Computed values

Compound & Method & Remark & E_HOMO − E_VBM,bulk [eV] & E_LUL − E_CBM,bulk [eV] \\
\hline
(101) twin plane in monoclinic HfO2 & r2SCAN & from thin grains and few k-points, so it can be tenths of an eV off & -0.02 & 0.15 \\
the Σ17 (223)[1-10] symmetric tilt grain boundary in diamond-cubic Si & PBEsol & from thin grains and few k-points, so it can be tenths of an eV off; a lower structure may exist; may depend on the cell's size & -0.13 & 0.06 \\